Simulation summary

Sn3GeSi2N8 in Pm, neutral Sn-on-Si antisite (site 2 of 2), 28-atom cell, from the pure elements by GGA-PBE (remark: doubtful: it includes the strain energy of another functional's geometry) => formation enthalpy 3.7 eV
diplatinum silicide (Pt2Si) in I4/mmm, neutral Si self-interstitial, Si-rich limit, 24-atom supercell by GGA-PBE (remark: doubtful: it includes the strain energy of another functional's geometry) => formation enthalpy 2.9 eV
TiSiN2O in Cc, neutral Ti vacancy, 40-site supercell, all Δμ = 0 relative to the elemental phases by SevenNet-l3i5 (machine-learned potential) => formation enthalpy 11.7 eV
elemental iron (Fe) in I4/mmm, neutral single vacancy, biaxially strained by -1% in the (001) plane, supercell of 32 atoms, pure-element chemical potentials by EAM (force field) => formation enthalpy 0.8 eV; vs experiment: Fe (α, Im-3m): vacancy formation energy = 1.6 eV (ferromagnetic)
titanium monosilicide (TiSi) in Cmmm, neutral Si vacancy, Ti-rich limit, 32-atom supercell by GGA-PBE => formation enthalpy 0.9 eV
BSbO4 in I-4, neutral Sb vacancy, 24-site supercell, all Δμ = 0 relative to the elemental phases by PET-OMat-S+D3(BJ) (machine-learned potential) => formation enthalpy 10.5 eV
ordered CuIn0.5Ga0.5S2 in I-4, neutral antisite Ga on the In sublattice, 32-site supercell, all Δμ = 0 relative to the elemental phases by revPBE (remark: doubtful: it includes the strain energy of another functional's geometry) => formation enthalpy -0.3 eV
CdZn5S6 in P3m1, neutral S vacancy (site 2 of 6), 48-site supercell, all Δμ = 0 relative to the elemental phases by GGA-PBEsol => formation enthalpy 3.7 eV
KLuS2 in R-3m, neutral S interstitial, 28-atom cell, from the pure elements by GGA-PBE => formation enthalpy 1.6 eV
ordered Mg0.25Cd0.5Zn0.25S in Pm, neutral S vacancy (next to 3 Cd and 1 Mg), 32-site supercell, all Δμ = 0 relative to the elemental phases by GGA-PBEsol => formation enthalpy 2.3 eV
ordered In0.5Ga0.5P0.5As0.5 in P3m1, neutral antisite Ga on the As sublattice, 36-site supercell, all Δμ = 0 relative to the elemental phases by PET-OMat-S+D3(BJ) (machine-learned potential) => formation enthalpy 1.9 eV
Al6PAs5 in Cm, neutral As vacancy (site 3 of 5), 24-site supercell, all Δμ = 0 relative to the elemental phases by PET-MAD-S 1.6 (machine-learned potential) => formation enthalpy 4.1 eV
CoNi2S4 in I4_1/amd, neutral C interstitial, 28-site supercell, all Δμ = 0 relative to the elemental phases by MACE-MPA-0 (machine-learned potential) => formation enthalpy 2.7 eV
wurtzite cadmium monosulfide, neutral S self-interstitial, Cd-rich limit, 36-atom supercell by r²SCAN => formation enthalpy 3.1 eV
WGeSi in I4mm, neutral antisite Ge on the Si sublattice, 27-site supercell, all Δμ = 0 relative to the elemental phases by MACE-MPA-0 (machine-learned potential) => formation enthalpy 0.6 eV
boron nitride (BN) in F-43m, neutral N vacancy, B-rich limit, 32-atom supercell by r²SCAN+rVV10 => formation enthalpy 5.8 eV